Simulation summary

compound & symmetry & case & theory & remark & result \\
\hline
amorphous Mo45Si30C25 & - & melt-quenched & LDA on PBEsol geometries & some light atoms bonded to each other; a learned potential made the glass & density of states at the Fermi level 0.48 states/(eV atom) \\
Ta2Si & I4/mcm & free-standing 1.76 nm thick (101) film, 27 atomic layers, both faces Ta-terminated and cut 0.34 Å above the next Si layer & r2SCAN meta-GGA & - & density of states at the Fermi level 0.624 states/(eV atom) \\
titanium disilicide (TiSi$_{2}$) & Fddd & free-standing 1.24 nm thick (010) film, ordered oxygen adatoms on the upper surface at 4.9 per nm², 18 atomic planes, both surfaces ending in silicon and cut 0.72 Å above the nearest underlying titanium plane, axes a, b, c in order of increasing length & RPBE on rescaled r²SCAN geometries & - & density of states at the Fermi level (per atom of the conductor) 0.423 states/(eV atom) \\
HfSi2 & Cmcm & free-standing 1.54 nm diameter [001] nanowire, 42 atoms per repeat, as Hf14Si28 & PBEsol on rescaled r²SCAN geometries & partly reconstructed from the ideal cut & density of states at the Fermi level 0.327 states/(eV atom) \\
CuAl2 & I4/mcm & randomly placed S atoms on Al sites, 2.9 per 100 lattice sites, or 4% of the Al sites & r²SCAN on PBEsol geometries & many defects may have changed form on relaxing & density of states at the Fermi level 0.30 states/(eV atom) \\
TaC & Fm-3m & free-standing 1.34 nm thick (100) film, 6 atomic layers & PBEsol + non-self-consistent spin-orbit coupling on rescaled r²SCAN geometries & - & density of states at the Fermi level 0.267 states/(eV atom) \\
cobalt disilicide (CoSi$_{2}$) & Fm-3m & randomly placed Rh atoms on Co sites, Co-site fraction 36%, overall site fraction 12.1/100 & GGA-PBEsol & - & density of states at the Fermi level 0.31 states/(eV atom) \\
Al3Ti & I4/mmm & free-standing 0.75 nm diameter [001] nanowire, D022 structure, 24 atoms per repeat, as Al18Ti6 & PBEsol on rescaled r²SCAN geometries & partly reconstructed from the ideal cut & density of states at the Fermi level 0.564 states/(eV atom) \\
tungsten carbide (WC) & P-6m2 & free-standing 0.71 nm thick (0001) film, 5 atomic layers, W-terminated on both sides, ordered H adlayer of 6.8 atoms/nm² on the top surface & PBEsol on rescaled r²SCAN geometries & - & density of states at the Fermi level (per atom of the conductor) 0.449 states/(eV atom) \\
ruthenium (Ru) & P6$_{3}$/mmc & randomly placed As atoms on Ru sites, concentration of 12.0 per 100 host sites & LDA on PBEsol geometries & - & density of states at the Fermi level 0.85 states/(eV atom) \\
titanium monosilicide (TiSi) & Pnma & randomly placed interstitial C atoms, concentration of 6.2 per 100 host sites & GGA-PBEsol & the interstitials may not be on their most stable site & density of states at the Fermi level 0.41 states/(eV atom) \\
rhodium (Rh) & Fm-3m & randomly placed Ar atoms on Rh sites, concentration of 2.9 per 100 host sites & r²SCAN on PBEsol geometries & - & density of states at the Fermi level 1.2 states/(eV atom) \\
Cu & Fm-3m & free-standing 1.14 nm thick (110) film, 9 atomic layers, with 5.5 F atoms/nm² adsorbed in an ordered layer on the top face & RPBE on rescaled r²SCAN geometries & - & density of states at the Fermi level (per atom of the conductor) 0.339 states/(eV atom) \\
scandium trialuminide (Al$_{3}$Sc) & Pm-3m & randomly placed P atoms on Al sites, Al-site fraction 4%, overall site fraction 2.9/100 & r²SCAN on PBEsol geometries & - & density of states at the Fermi level 0.32 states/(eV atom) \\
NiAl & Pm-3m & randomly placed Hf atoms on Al sites, 2.8 per 100 lattice sites, or 6% of the Al sites & LDA on PBEsol geometries & - & density of states at the Fermi level 0.38 states/(eV atom) \\
amorphous Ni3Al & - & melt-quenched, begun with parallel moments & GGA-PBEsol & a learned potential made the glass & density of states at the Fermi level 0.84 states/(eV atom); energy above the Pm-3m crystal 0.180 eV/atom \\